First-principles data

W2MoGe2Si4 (C2/m) by PBEsol → density of states within about 0.2 eV of the Fermi level 0.119 states/eV per atom
Ag4Te3 (R-3m) by PBEsol → density of states within about 0.2 eV of the Fermi level 0.544 states/eV per atom
MoGeSi (I4mm) by PW91 → density of states within about 0.2 eV of the Fermi level 0.122 states/eV per atom
Mg3La (Fm-3m), (110) surface, 10.5 Å film by PBEsol → density of states within about 0.2 eV of the Fermi level 0.726 states/eV per atom
LaSbTe (P4/nmm), (100) surface, 6.6 Å film by PBE (remark: doubtful) → density of states within about 0.2 eV of the Fermi level 0.847 states/eV per atom
Au (gold), (311) face, 11.1-Å-thick slab by PBE → density of states within about 0.2 eV of the Fermi level 0.324 states/eV per atom
Zr2Ag (I4/mmm) by r2SCAN → density of states within about 0.2 eV of the Fermi level 0.531 states/eV per atom, mean Fermi velocity 4.369 10⁵ m/s
W2MoSi6 (Fmmm), (100) face, 9.1-Å-thick slab by PBE → density of states within about 0.2 eV of the Fermi level 0.513 states/eV per atom